DFT results

Cs₂Pd₃Se₄ (Fmmm, No. 69) / DFT (PBE) / density ρ 5.36 g/cm3 / formation energy with respect to competing phases -84 meV per atom / cohesive energy (E_coh) 3.32 eV atom⁻¹
Br₅K₂Pd (P4/mcc, No. 124) / r²SCAN+rVV10 / density ρ 3.72 g/cm3 / formation energy with respect to competing phases 24 meV per atom / cohesive energy (E_coh) 2.89 eV atom⁻¹
CdGd₂S₄ (I4̄2d, No. 122) / DFT (PBE) / density ρ 5.17 g/cm3 / formation energy with respect to competing phases 55 meV per atom / cohesive energy (E_coh) 4.54 eV atom⁻¹ [experimental value: CdGd2S4 (Th3P4 type, I-43d): density 5.76 g/cm³]
NaReN2 (P63/mmc), no spin / r2SCAN meta-GGA / density ρ 9.44 g/cm3 / cohesive energy (E_coh) 5.04 eV atom⁻¹
As₂CsNaO₆ (P1, No. 1) / r2SCAN meta-GGA / density ρ 3.55 g/cm3 / formation energy with respect to competing phases 35 meV per atom / cohesive energy (E_coh) 4.07 eV atom⁻¹
AgBa2InTe4 (I-42m) / r2SCAN meta-GGA / density ρ 6.19 g/cm3 / formation energy with respect to competing phases 60 meV per atom / cohesive energy (E_coh) 3.50 eV atom⁻¹
BiF₆Mg (R3̄, No. 148) / r2SCAN meta-GGA / density ρ 5.06 g/cm3 / cohesive energy (E_coh) 3.92 eV atom⁻¹
NiSiYb₂ (R3m, No. 160) / DFT (PBE) / density ρ 7.28 g/cm3 / formation energy with respect to competing phases 39 meV per atom / cohesive energy (E_coh) 3.65 eV atom⁻¹ / N(EF) 1.45 per eV per atom
CuMg₂Sc (Cmcm, No. 63) / r2SCAN meta-GGA / density ρ 3.33 g/cm3 / cohesive energy (E_coh) 2.94 eV atom⁻¹ / N(EF) 0.671 per eV per atom
Mn₂NiO₆V (P1, No. 1) / r²SCAN+U+rVV10 / density ρ 5.29 g/cm3
Ni7B3 (P63mc) / DFT (PBE) / density ρ 7.98 g/cm3 / formation energy with respect to competing phases 13 meV per atom / cohesive energy (E_coh) 5.47 eV atom⁻¹ / N(EF) 0.53 per eV per atom
BiO₃Rb (Cmmm, No. 65) / r²SCAN+rVV10 / density ρ 7.27 g/cm3 / formation energy with respect to competing phases 49 meV per atom / cohesive energy (E_coh) 3.65 eV atom⁻¹ / N(EF) 0.18 per eV per atom
double perovskite strontium yttrium ruthenate / r²SCAN+rVV10 / density ρ 5.65 g/cm3 / formation energy with respect to competing phases -35 meV per atom / cohesive energy (E_coh) 5.99 eV atom⁻¹
Cu₂La₂S₃Se (P2₁, No. 4), NSP calculation / DFT (PBE) / density ρ 5.61 g/cm3 / cohesive energy (E_coh) 4.86 eV atom⁻¹
Ca₂O₆PtRh (P2₁/c, No. 14) / r2SCAN meta-GGA / density ρ 7.00 g/cm3 / cohesive energy (E_coh) 5.09 eV atom⁻¹
ErHTe (P6₃/mmc, No. 194) / DFT (PBE) / density ρ 8.55 g/cm3 / formation energy with respect to competing phases 42 meV per atom